DFT results

Ba<sub>8</sub>ZrTi<sub>7</sub>O<sub>24</sub> (I4mm), neutral vacant Ti site (VTi), Ti-rich
functional: DFT (r2SCAN)
defect formation enthalpy ΔH<sub>f</sub>: 13.22 eV

TlSrVO5 (C2/c), neutral O vacancy, O-rich
functional: DFT (r2SCAN)
defect formation enthalpy ΔH<sub>f</sub>: 0.96 eV

Nb<sub>2</sub>InN (P6<sub>3</sub>/mmc), neutral vacant In site (VIn), In-rich
functional: DFT (r2SCAN)
defect formation enthalpy ΔH<sub>f</sub>: 1.78 eV

BaLa<sub>2</sub>Cu<sub>2</sub>O<sub>7</sub> (I4/mmm), neutral vacant O site (VO), O-rich
functional: DFT (r2SCAN)
defect formation enthalpy ΔH<sub>f</sub>: 0.56 eV

MnFeCo<sub>2</sub>Al<sub>4</sub> (R-3m), neutral vacant Mn site (VMn), Mn-rich
functional: DFT (r2SCAN)
defect formation enthalpy ΔH<sub>f</sub>: -0.18 eV

Y<sub>2</sub>AlSiSe<sub>4</sub> (P-3m1), neutral vacant Se site (VSe), Se-rich
functional: hybrid DFT (HSE06)
defect formation enthalpy ΔH<sub>f</sub>: 3.90 eV

CuPaO<sub>4</sub> (I4/mcm), neutral vacant O site (VO), O-rich
functional: DFT (r2SCAN)
defect formation enthalpy ΔH<sub>f</sub>: 1.30 eV

alpha-LiAlO<sub>2</sub>, neutral vacant O site (VO), O-rich
functional: hybrid DFT (HSE06)
defect formation enthalpy ΔH<sub>f</sub>: 7.04 eV

Sr4LaBiTe4 (I4/m), neutral Te vacancy, Te-rich
functional: r2SCAN+rVV10
defect formation enthalpy ΔH<sub>f</sub>: 4.68 eV

LaMnTi<sub>2</sub>O<sub>6</sub> (Pmc2<sub>1</sub>), neutral vacant O site (VO), O-rich
functional: DFT (r2SCAN)
defect formation enthalpy ΔH<sub>f</sub>: 5.41 eV

Cs<sub>6</sub>Cu<sub>12</sub>ScTi<sub>2</sub>Mo<sub>2</sub>ReTe<sub>8</sub>Se<sub>12</sub>S<sub>4</sub> (Pm), neutral vacant Cu site (VCu), Cu-rich
functional: DFT (r2SCAN)
defect formation enthalpy ΔH<sub>f</sub>: 0.67 eV

Ba<sub>4</sub>Sb<sub>2</sub>Te (I-42d), neutral vacant Te site (VTe), Te-rich
functional: r2SCAN+rVV10
defect formation enthalpy ΔH<sub>f</sub>: 4.66 eV

Cu3Ta4O12 (Im-3), neutral O vacancy, O-rich
functional: DFT (r2SCAN)
defect formation enthalpy ΔH<sub>f</sub>: 4.94 eV

MAX-phase Nb<sub>2</sub>GeC, neutral vacant Ge site (VGe), Ge-rich
functional: DFT (r2SCAN)
defect formation enthalpy ΔH<sub>f</sub>: 1.84 eV

Zr<sub>2</sub>Ag<sub>2</sub>Al (I4/mmm), neutral vacant Zr site (VZr), Zr-rich
functional: DFT (r2SCAN)
defect formation enthalpy ΔH<sub>f</sub>: 2.03 eV

LiSc<sub>3</sub>Rh<sub>8</sub>Ga<sub>4</sub> (Pm-3m), neutral vacant Ga site (VGa), Ga-rich
functional: DFT (r2SCAN)
defect formation enthalpy ΔH<sub>f</sub>: 4.20 eV

Ta<sub>3</sub>AsO<sub>10</sub> (P1), neutral vacant O site (VO), O-rich
functional: DFT (r2SCAN)
defect formation enthalpy ΔH<sub>f</sub>: 2.39 eV

Bi6Zn2Te4Se2S5 (P-3m1), neutral Zn vacancy, Zn-rich
functional: r2SCAN+rVV10
defect formation enthalpy ΔH<sub>f</sub>: 2.99 eV

Ra<sub>3</sub>Ge<sub>4</sub>Se (I4/mcm), neutral vacant Se site (VSe), Se-rich
functional: DFT (r2SCAN)
defect formation enthalpy ΔH<sub>f</sub>: 4.66 eV

Ca16Si3Sb2Te7 (P1), neutral Te vacancy, Te-rich
functional: r2SCAN+rVV10
defect formation enthalpy ΔH<sub>f</sub>: 4.31 eV

cubic antiperovskite Mg<sub>3</sub>AsN, neutral vacant N site (VN), N-rich
functional: DFT (r2SCAN)
defect formation enthalpy ΔH<sub>f</sub>: 4.38 eV

SrLa<sub>3</sub>Al<sub>4</sub>O<sub>12</sub> (P4/mmm), neutral vacant O site (VO), O-rich
functional: DFT (r2SCAN)
defect formation enthalpy ΔH<sub>f</sub>: 0.06 eV

zircon-type CeSiO<sub>4</sub>, neutral vacant Ce site (VCe), Ce-rich
functional: DFT (r2SCAN)
defect formation enthalpy ΔH<sub>f</sub>: 18.71 eV

cubic Hf<sub>3</sub>N<sub>4</sub> (I-43d), neutral vacant N site (VN), N-rich
functional: DFT (r2SCAN)
defect formation enthalpy ΔH<sub>f</sub>: 3.21 eV